First-principles data

We ran PBEsol on FeNi<sub>5</sub> (space group No. 164) (under 6 GPa) and found that its magnetic moment is 0.96 μB per atom. We ran MACE-MPA-0+D3(BJ) (machine-learned potential) on LaSc2RuO6 (space group R3) and found that its bulk modulus is 131 GPa. When Cu<sub>2</sub>GaBTe<sub>4</sub> (space group No. 82) is calculated with PBEsol, the hole mass (harmonic mean over directions) is 0.174 m_e. When a 2D form of ordered W<sub>0.5</sub>Mo<sub>0.5</sub>Se<sub>2</sub> (at the lattice parameters of WMoS<sub>4</sub>) is calculated with HSE06, the calculated smallest direct gap is 1.994 eV. When YAuOTe (space group P3m1) is calculated with PBE, the density is 7.604 g/cm³, the mean distance to the nearest neighbour is 2.428 Å, the lattice constant a is 4.055 Å, the lattice constant c is 6.586 Å and the mean distance from the Au site to its first shell of neighbours is 2.340 Å. When Ge3Si3N8 (space group C2) is calculated with PBEsol (remark: doubtful), the hole mass (harmonic mean over directions) is 1.354 m_e. We ran revPBE on CoNi2Cu (space group P2/m) and found that its magnetic moment is 0.69 μB per atom. When ordered Ta<sub>0.5</sub>Nb<sub>0.5</sub>VO<sub>5</sub> (space group No. 6) (ε<sub>biax</sub> = -2.4% in the (100) plane) is calculated with r2SCAN, the longest distance from V to its first shell of neighbours is 2.018 Å and the strain normal to the (100) plane is 2.884 %.